Simulation summary

Q: What does r²SCAN give for an O atom (bonded to 1 In, 1 Ga and 1 Zn; 3.13 Å from the defect) at interstitial H (charge -1; as H on metal; nearest metals Zn at 1.6 Å, In at 1.9 Å, Ga at 2.5 Å, Ga at 3.0 Å and Ga at 3.4 Å) in non-crystalline In–Ga–Zn oxide with [In]:[Ga]:[Zn] = 1:1:2 (remark: not checked against measurements; a learned potential made the glass; usually not the lowest form at this charge; includes a lasting rearrangement of the glass; without the cell's charged background, about 0.2 eV higher per unit of positive charge; with the core hole its sign may differ)?
A: The initial-state O 1s binding-energy shift (relative to its element's mean in the defect-free film) is -0.57 eV and the initial-state O 1s binding-energy shift (relative to the same atom without the defect) is -0.06 eV.

Q: What does r²SCAN give for an O atom (bonded to 4 Ga; 3.53 Å from the defect) at interstitial H (charge +1; as a hydroxyl; nearest metals Ga at 2.3 Å, Ga at 2.6 Å, Ga at 2.8 Å, Ga at 2.8 Å and Ga at 2.8 Å) in amorphous InGaO_x (In/Ga = 1/5) (remark: not checked against measurements; a learned potential made the glass; without the cell's charged background, about 0.2 eV higher per unit of positive charge; with the core hole its sign may differ)?
A: The initial-state O 1s binding-energy shift (relative to its element's mean in the defect-free film) is 0.09 eV and the initial-state O 1s binding-energy shift (relative to the same atom without the defect) is 0.01 eV.

Q: What does r²SCAN give for an O atom (bonded to 2 Ga and 1 Zn; to 2 Ga and 2 Zn without the defect; 3.51 Å from the defect) at interstitial H (charge +1; as a hydroxyl; nearest metals Zn at 2.4 Å, Zn at 2.4 Å, Zn at 2.4 Å, Zn at 2.6 Å and In at 2.7 Å) in non-crystalline In–Ga–Zn oxide with [In]:[Ga]:[Zn] = 1:1:4 (remark: not checked against measurements; a learned potential made the glass; includes a lasting rearrangement of the glass; without the cell's charged background, about 0.2 eV higher per unit of positive charge; with the core hole its sign may differ)?
A: The initial-state O 1s binding-energy shift (relative to its element's mean in the defect-free film) is 0.35 eV and the initial-state O 1s binding-energy shift (relative to the same atom without the defect) is 0.42 eV.

Task: estimate the r²SCAN result for an O atom (bonded to 1 In and 2 Ga; 3.38 Å from the defect) at an O vacancy (charge 0; the missing O was bonded to 2 Ga and 1 Zn; nearest metals Ga at 1.6 Å, Zn at 1.7 Å, Ga at 2.2 Å, Ga at 2.6 Å and In at 3.3 Å) in non-crystalline In–Ga–Zn oxide with [In]:[Ga]:[Zn] = 1:4:1 (remark: not checked against measurements; a learned potential made the glass; with the core hole its sign may differ).
Answer: initial-state O 1s binding-energy shift (relative to its element's mean in the defect-free film) 0.09 eV and initial-state O 1s binding-energy shift (relative to the same atom without the defect) 0.06 eV

Task: estimate the r²SCAN result for an O atom (bonded to 2 In and 1 Ga; 2.84 Å from the defect) at an O vacancy (charge 0; the missing O was bonded to 2 In and 1 Ga; nearest metals In at 1.4 Å, Ga at 1.8 Å, In at 2.9 Å, In at 3.3 Å and Zn at 3.5 Å) in amorphous In-Ga-Zn oxide (In:Ga:Zn = 3:1:1) (remark: not checked against measurements; a learned potential made the glass; includes a lasting rearrangement of the glass; with the core hole its sign may differ).
Answer: initial-state O 1s binding-energy shift (relative to its element's mean in the defect-free film) 0.14 eV and initial-state O 1s binding-energy shift (relative to the same atom without the defect) 0.06 eV

Q: What does r²SCAN give for an O atom (bonded to 2 In and 2 Zn; 2.76 Å from the defect) at interstitial H (charge +1; as a hydroxyl; nearest metals Zn at 2.3 Å, Ga at 2.5 Å, Ga at 2.6 Å, Zn at 2.7 Å and Ga at 3.1 Å) in non-crystalline In–Ga–Zn oxide with [In]:[Ga]:[Zn] = 1:3:6 (remark: not checked against measurements; a learned potential made the glass; without the cell's charged background, about 0.2 eV higher per unit of positive charge; with the core hole its sign may differ)?
A: The initial-state O 1s binding-energy shift (relative to its element's mean in the defect-free film) is 0.25 eV and the initial-state O 1s binding-energy shift (relative to the same atom without the defect) is 0.17 eV.

Task: estimate the r²SCAN result for an O atom (neighbours Ga at 1.86 Å (which has 5 O), Ga at 1.90 Å (4 O), Zn at 2.04 Å (4 O), Zn at 2.17 Å (4 O)) in amorphous Ga-Zn oxide (Ga:Zn = 1:5) (defect-free, quenched sample 6) (remark: not checked against measurements; a learned potential made the glass).
Answer: initial-state O 1s binding-energy shift (relative to its element's mean in the defect-free film) 0.77 eV

Task: estimate the r²SCAN result for an O atom (bonded to 2 In and 1 Ga; 2.79 Å from the defect) at an O vacancy holding one H (charge -1; as H on metal; the missing O was bonded to 2 Ga and 1 Zn; nearest metals Ga at 1.5 Å, Ga at 1.5 Å, Zn at 2.0 Å, Zn at 3.8 Å and In at 3.8 Å) in amorphous InGaZnO4 (remark: not checked against measurements; a learned potential made the glass; metals trap two of the electrons, and in HSE06 such forms are almost never as stable as charge +1; without the cell's charged background, about 0.2 eV higher per unit of positive charge; with the core hole its sign may differ).
Answer: initial-state O 1s binding-energy shift (relative to its element's mean in the defect-free film) -0.35 eV and initial-state O 1s binding-energy shift (relative to the same atom without the defect) -0.23 eV